{"compound": "gas-phase reaction AlMe2(NHMe) → AlMe2 + NHMe", "method": "PBE0-D3(BJ)", "remark": "not checked against measurements", "ΔH_diss(298 K) of the bond [kJ mol⁻¹]": 402.6, "reaction entropy at 298 K and 1 bar [J/(mol K)]": 168}
{"compound": "the gas-phase reaction Y(OH)3 → Y(OH)2 + OH", "method": "ωB97M-V//PBE0-D3(BJ)", "remark": "not checked against measurements", "ΔH_diss(298 K) of the bond [kJ mol⁻¹]": 522.3, "ΔG_rxn at 298 K and 1 bar [kJ mol⁻¹]": 478, "ΔG_rxn at 500 K and 1 bar [kJ mol⁻¹]": 448, "ΔG_rxn at 700 K and 1 bar [kJ mol⁻¹]": 418}
{"compound": "gas-phase reaction SeCl(NEt2) → SeCl + NEt2", "method": "ωB97M-V//PBE0-D3(BJ)", "remark": "not checked against measurements", "ΔH_diss(298 K) of the bond [kJ mol⁻¹]": 221.9, "ΔG_rxn at 298 K and 1 bar [kJ mol⁻¹]": 171, "ΔG_rxn at 500 K and 1 bar [kJ mol⁻¹]": 135, "ΔG_rxn at 700 K and 1 bar [kJ mol⁻¹]": 99}
{"compound": "gas-phase reaction V(OiPr)4 → V(OiPr)3 + OiPr", "method": "r2SCAN-D4//PBE0-D3(BJ)", "remark": "not checked against measurements", "ΔH_diss(298 K) of the bond [kJ mol⁻¹]": 370.3}